Computed values

r2SCAN+rVV10 on rev-vdW-DF2 geometries gives an ordered monolayer of the phosphonic acid C4H11O3P (R-PO(OH)2 → RPO3* + H2, R = butyl) on (111) face of bare aluminum (4.84 molecules per nm², 1 per cell) (remark: not checked against measurements) a work function of the bare surface of 4.21 eV. PBEsol on HSE06 geometries gives an Al$_\text{Si}$-Mg$_\text{Si}$ pair in 4H-SiC (P6$_3$mc, #186) (4H polytype, charge -1, spin 1, on the hexagonal site of Si and the quasi-cubic site of Si, about Cs symmetry, nucleus: Si with 4 C at 1.82 to 1.90 Å, 1.82 Å from the atom with the most spin, mean of 2 alike) a spin-up minus spin-down electron count in the atom's Voronoi cell of 0.011 electrons. r2SCAN-D4//ωB97X-D3(BJ) gives gaseous Cr(CO)5 (name: pentacarbonylchromium) an adiabatic electron affinity E$_{ea}$ of 2.42 eV. r2SCAN molecular dynamics predicts that the recoil ejection of W from the surface of clean W(110) surface after addition of 7.1 Cl/nm² (kick along the outward normal to the W atom, which has 10 W-W and 2 W-Cl bonds to the surface and lies 1.93 Å below the highest atom, 0.85 nm² cell at 0 K, one trajectory after a recoil of 13.18 eV, the departing fragment being the kicked atoms with any ligands that hung on them, less any that have broken away) has a surface-ward force on the departing fragment at 15.07 fs of 4.80 eV/Å, a surface-ward force on the departing fragment at 31.36 fs of 6.08 eV/Å, a surface-ward force on the departing fragment at 47.26 fs of 3.57 eV/Å, a surface-ward force on the departing fragment at 69.23 fs of 3.11 eV/Å, a surface-ward force on the departing fragment at 95 fs of 2.69 eV/Å and a surface-ward force on the departing fragment at 121.79 fs of 1.94 eV/Å.